{"compound": "tetragonal CsSn4Bi3", "space_group": "P4/mmm", "method": "GGA-PBEsol", "atomic volume [Å3/atom]": 36}
{"compound": "hemusite (Cu6SnMoS8)", "method": "r²SCAN", "calculated lowest direct bandgap [eV]": 0.837}
{"compound": "rhombohedral ordered ZnGa1.5Al0.5O4", "space_group": "R-3m", "method": "MACE-MPA-0+D3(BJ) (machine-learned potential)", "remark": "without LO-TO splitting", "top zone-centre optical mode [1/cm]": 679}
{"compound": "monoclinic Rb4OsO4", "space_group": "C2/m", "method": "vdW-DF-cx", "remark": "doubtful: it includes the strain energy of another functional's geometry", "ΔH_f [eV atom⁻¹]": -1.5}
{"compound": "monoclinic Pd3Co7", "space_group": "C2/m", "method": "PET-OMat-S (machine-learned potential)", "VRH shear modulus G [GPa]": 80.90, "polycrystalline Young's modulus (Hill) [GPa]": 209.0, "Poisson's ratio (Hill)": 0.292, "polycrystalline longitudinal sound velocity [km s⁻¹]": 5.288, "transverse wave speed c_T in a polycrystalline solid [km s⁻¹]": 2.867, "Debye temperature from elastic constants [K]": 412.1}
{"compound": "orthorhombic tin(II) selenide", "space_group": "Pnma", "system": "+3.6% shear, axes [100] and [010]", "method": "LDA", "electron effective mass m* [m0]": 0.10}
{"compound": "triclinic ordered MgSi0.5Ge0.5O3", "space_group": "P1", "system": "+1.5% strain applied along the [001] axis", "method": "r²SCAN", "electron effective mass m* [m0]": 0.43}
{"compound": "rhombohedral RuCu3Al3", "space_group": "R3m", "method": "SOGGA", "electronic DOS in a window of about ±0.2 eV centered on the Fermi energy [states/eV per atom]": 0.561}
{"compound": "tetragonal IrRhSn4", "space_group": "P4/mmm", "method": "GGA-PBEsol", "electronic DOS in a window of about ±0.2 eV centered on the Fermi energy [states/eV per atom]": 0.400}
{"compound": "orthorhombic RuNi2Cu2", "space_group": "Imm2", "method": "SCAN+rVV10", "remark": "doubtful: it includes the strain energy of another functional's geometry", "ΔH_f [eV atom⁻¹]": 0.2}
{"compound": "trigonal Bi2CN2O2", "space_group": "P-3m1", "method": "vdW-DF-C09", "harmonic average of the effective mass of holes over crystal directions [m0]": 0.980}
{"compound": "orthorhombic C3H3BrO2", "space_group": "Cmc21", "method": "vdW-DF-C09", "remark": "doubtful", "electron effective mass m* [m0]": 5.93}